Calculated properties

- CrSnSe₂ [P1, No. 1]: r²SCAN ⟨V_Bader⟩(Cr) 11.9 Å³, ⟨V_Bader⟩(Sn) 28.7 Å³, ⟨V_Bader⟩(Se) 29.8 Å³
- Na₃Tl₂NiO₆ [C2/m, No. 12]: r2SCAN+U effective mass of electrons 6.20 m₀
- SrAg₂(CO₃)₂ [P-3, No. 147]: r2SCAN+rVV10 shifted to the HSE06 gap index of refraction at 589 nm for light polarized perpendicular to the c-axis 1.79, n_c(589 nm) 1.67
- CaCuScTe₃ [Cmcm, No. 63]: r2SCAN+rVV10 modulus of the copper nuclear quadrupole coupling e²Qq/h 3.66 MHz, position of the highest-frequency peak in the copper NQR spectrum 1.83 MHz, EFG V_zz (Sc) 0.80 ×10²¹ V/m², η_Q(Sc) 0.95, modulus of the scandium nuclear quadrupole coupling e²Qq/h 4.25 MHz, position of the highest-frequency peak in the scandium NQR spectrum 0.821 MHz
- Tl4OTe [P21/m]: r2SCAN+rVV10 imaginary part of the interband dielectric function at 0.5 eV 1.3, imaginary part of the interband dielectric function at 0.75 eV 1.0, imaginary part of the interband dielectric function at 1 eV 1.2, imaginary part of the interband dielectric function at 1.25 eV 1.9, imaginary part of the interband dielectric function at 1.5 eV 7.1, imaginary part of the interband dielectric function at 2 eV 9.3
- La₂NiAu₂ [C2/m, No. 12]: r²SCAN theoretical energy gap 0.00 eV
- CsLi₂YI₆ [P1, No. 1]: r2SCAN+rVV10 enthalpy of formation -1.52 eV atom⁻¹
- Cs₂Ni₂PdS₄ [Fmmm, No. 69]: r2SCAN+rVV10 minimum Ni–S interatomic distance 2.21 angstrom, minimum Pd–S interatomic distance 2.35 angstrom, minimum Cs–S interatomic distance 3.49 angstrom